Calculated properties

bare Mo(110), band of the antisymmetric deformation of CH3 bonded to three Mo (the higher in wavenumber of 2 such; one mode per cell) at the reacting site after the step NMe2* → NMe* + CH3* (earlier: NMe2 is adsorbed alone), 1.1 nm² cell by PBEsol (remark: such values missed their lab check in r2SCAN+rVV10; the product may have lower forms) -> harmonic frequency 1243 1/cm
Q³ α-cristobalite SiO₂(101) surface (4.9 SiOH nm⁻²), band of the O-H stretch of hydrogen-bonded OH bonded to Si (one mode per cell) at the reacting site after the step O-H* + HfCl4 → O-HfCl3* + HCl, A_cell = 1.6 nm² by rev-vdW-DF2 (remark: such values missed their lab check in r2SCAN+rVV10; the product may have lower forms) -> harmonic frequency 3487 1/cm
clean Ru(0001), band of the up-and-down vibration of H bonded to three Ru (one mode per cell) at the reacting site after the step Et* → CH2=CH2* + H* (earlier: Et is adsorbed alone), A_cell = 1.0 nm² by r²SCAN+rVV10 (remark: such values missed their lab check in r2SCAN+rVV10; the product may have lower forms) -> harmonic frequency 1118 1/cm, harmonic vibrational frequency upon H-to-D isotopic substitution 792 1/cm
w-aluminium nitride, B(Al)-Li(Al), charge -2, C1 symmetry, local vibrational mode: the only one, mainly a stretch of N-B by PBEsol at r²SCAN's lattice (remark: may lie within the host's longitudinal optical band) -> harmonic vibrational frequency 904 1/cm
hydroxyl-covered (0001) face of alpha-Al₂O₃ with 15.3 bridged OH groups/nm², band of the rock of CH3 bonded to Al (mixed with the bend of OH bonded to two Al; the lower in wavenumber of 2 such; one mode per cell) at the reacting site after the step O-SiMe3* + AlMe3 → O-AlMe2* + SiMe4 (earlier: SiMe3(NMe2) binds at O-H and loses NMe2 as HNMe2), A_cell = 1.4 nm² by PBEsol (remark: such values missed their lab check in r2SCAN+rVV10; the product may have lower forms; less sure, as it couples to atoms that were held) -> harmonic frequency 619 1/cm
3C-carborundum in F4̄3m, O(C)-Hᵢ, 3C polytype, charge +1, C2v symmetry, local vibrational mode: the 3rd highest of 3 by HSE06 at r²SCAN's lattice (remark: may lie within the host's longitudinal optical band) -> vibrational wavenumber in the harmonic approximation using a cell with 90 sites and a single k point 1009 1/cm
β-Si₃N₄(0001) with 6.0 NH₂/nm² and 6.0 NH/nm², band of the N-H stretch of hydrogen-bonded NH2 bonded to Hf and Si (one mode per cell) at the reacting site before the step N-HfCl3* + NH3 → N-HfCl2(NH2)* + HCl (earlier: HfCl4 binds at N-H and loses Cl as HCl), A_cell = 1.5 nm² by rev-vdW-DF2 (remark: such values missed their lab check in r2SCAN+rVV10) -> harmonic frequency 3208 1/cm
amorphous InGaZnO₄ surface model (OH coverage = 6.9 nm⁻²), band of the twist of SiH2 bonded to two O (mixed with the bend of OH bonded to two Zn; one mode per cell) at the reacting site after the step O-H* + O-SiH2(NEt2)* → (O)2SiH2* + HNEt2 (earlier: SiH2(NEt2)2 binds at O-H and loses NEt2 as HNEt2), A_cell = 1.2 nm² by r²SCAN+rVV10 (remark: such values missed their lab check in r2SCAN+rVV10; one small patch, and a learned potential made the glass; the product may have lower forms) -> harmonic frequency 742 1/cm, harmonic vibrational frequency upon H-to-D isotopic substitution 546 1/cm
GaN(101̄0) with NH₂ and H coadsorbed one per site on all first-layer Ga and N atoms respectively, band of the antisymmetric deformation of CH3 bonded to Si (6 modes per cell) at the reacting site after the step N-H* + SiMe3(NMe2) → N-SiMe3* + HNMe2, A_cell = 1.0 nm² by r²SCAN+rVV10 (remark: the product may have lower forms) -> mean harmonic wavenumber weighted by IR intensity 1444 1/cm, harmonic vibrational frequency upon H-to-D isotopic substitution 1042 1/cm
otherwise H-covered Si(110), band of the antisymmetric C-H stretch of CH3 bonded to Si (2 modes per cell) at the reacting site after the step SiH3CH3(g) → SiH3* + CH3* (at two bonded surface atoms (bare Si and bare Si)), 1.3 nm² cell by r²SCAN+rVV10 (remark: the product may have lower forms) -> mean harmonic wavenumber weighted by IR intensity 3116 1/cm, 0→1 transition wavenumber (Morse oscillator estimate) 2987 1/cm, harmonic vibrational frequency upon H-to-D isotopic substitution 2305 1/cm
zincblende SiGe in F4̄3m, point defect P(Ge), an ordered alloy, charge +1, Td symmetry, local vibrational mode: the 2nd highest of 2, degenerate, in a phonon gap by r2SCAN (remark: its lab check passed, but had no case like this) -> harmonic vibrational frequency 253 1/cm, vibrational wavenumber in the harmonic approximation using a cell with 64 sites and a single k point 251 1/cm
bare Rh(111), band of the rock of CH3 bonded to Si (the higher in wavenumber of 2 such; 3 modes per cell) at the reacting site after the step SiMe3(NMe2) → SiMe3* + NMe2*, 1.0 nm² cell by rev-vdW-DF2 (remark: such values missed their lab check in r2SCAN+rVV10; the product may have lower forms) -> mean harmonic wavenumber weighted by IR intensity 800 1/cm
m-zirconium oxide, La(Zr)-Si(Zr), charge -1, C1 symmetry, local vibrational mode: the 3rd highest of 3 by r2SCAN (remark: its lab check passed, but had no case like this; may lie within the host's longitudinal optical band) -> harmonic vibrational frequency 828 1/cm, harmonic vibrational frequency with silicon-30 substituted for the defect's silicon-28 atom 820 1/cm
zinc-blende GaAs in F-43m, Mg on Ga's site next to Si on Ga's site, charge 0, Cs symmetry, local vibrational mode: the 2nd highest of 6 by PBEsol at r²SCAN's lattice -> vibrational wavenumber in the harmonic approximation using a cell with 64 sites and a single k point 371 1/cm
hexagonal lanthanum(III) oxide, Hf(La)-Oᵢ, charge -1, C3 but nearly C3v symmetry, local vibrational mode: the 2nd highest of 4, mostly of atoms other than the defect's O by PBEsol at r²SCAN's lattice (remark: its lab check passed, but had no case like this; the structure may be metastable in r2SCAN) -> harmonic vibrational frequency 609 1/cm
zincblende indium monophosphide in F4̄3m, C(P)-Si(In), charge 0, C3v symmetry, local vibrational mode: the 2nd highest of 6 found about its light atoms, 2-fold degenerate by RPBE at r²SCAN's lattice (remark: further local modes may be missing) -> vibrational wavenumber in the harmonic approximation using a cell with 64 sites and a single k point 479 1/cm
B4 zinc monoxide, Si(Zn)-Sn(Zn), charge +2, Cs symmetry, local vibrational mode: the 5th highest of 6, mostly of atoms other than the defect's Si, in a phonon gap by r2SCAN (remark: its lab check passed, but had no case like this) -> harmonic vibrational frequency 299 1/cm
O-terminated TiN(111) (a full O layer at the next N sites) with H on 1/3 of the O atoms, band of the symmetric Ti-O stretch of O bonded to three Ti (the lower in wavenumber of 2 such; 7 modes per cell), A_cell = 0.9 nm² by r²SCAN+rVV10 (remark: such values missed their lab check in r2SCAN+rVV10; an idealized termination) -> mean harmonic wavenumber weighted by IR intensity 538 1/cm, harmonic vibrational frequency upon H-to-D isotopic substitution 519 1/cm
beta-gallia, Li(Ga)-N(O), charge +2, at a 3-fold site of O and a 4-fold site of Ga, C1 symmetry, local vibrational mode: the 3rd highest of 3 by RPBE at r²SCAN's lattice (remark: its lab check passed, but had no case like this; may lie within the host's longitudinal optical band) -> vibrational wavenumber in the harmonic approximation using a cell with 80 sites and a single k point 802 1/cm
polar orthorhombic hafnium dioxide in Pca2₁, Mg(Hf)-N(O), charge +3, at a 3-fold site of O, C1 symmetry, local vibrational mode: the 3rd highest of 3 by RPBE at r²SCAN's lattice (remark: its lab check passed, but had no case like this) -> harmonic vibrational frequency 826 1/cm
cubic gallium monophosphide, Si(Ga)-Zn(Ga), charge 0, Cs symmetry, local vibrational mode: the highest of 3, mainly a stretch of P-Si by RPBE at r²SCAN's lattice -> vibrational wavenumber in the harmonic approximation using a cell with 64 sites and a single k point 467 1/cm
C in Fd-3m, Sn on C's site next to interstitial C, charge -1, Cs symmetry, local vibrational mode: the 5th highest of 5 found about its light atoms, mostly of atoms other than the defect's C by r2SCAN (remark: the defect has a further local mode, which wasn't calculated) -> harmonic vibrational frequency 1423 1/cm, harmonic LVM frequency (defect carbon as ¹³C instead of ¹²C) 1421 1/cm
periclase (magnesium monoxide), B(Mg)-F(O), charge 0, Cs symmetry, local vibrational mode: the highest of 2 by RPBE at r²SCAN's lattice (remark: its lab check passed, but had no case like this) -> harmonic vibrational frequency 922 1/cm
sinoite (disilicon dinitride oxide), Al(Si)-V(O), charge -1, C1 symmetry, local vibrational mode: the 2nd highest of 2, mostly of atoms other than the defect's Al, in a phonon gap by r2SCAN (remark: its lab check passed, but had no case like this) -> harmonic vibrational frequency 854 1/cm